Hf3ZrNbC3N2 in Imm2 by r2SCAN meta-GGA → ΔHf -1.43 eV atom⁻¹
Mo (molybdenum), (110) surface plane, 6.7 Å slab by PW91 → mean density of states in a window of roughly ±0.2 eV centred on EF 1.039 states/eV per atom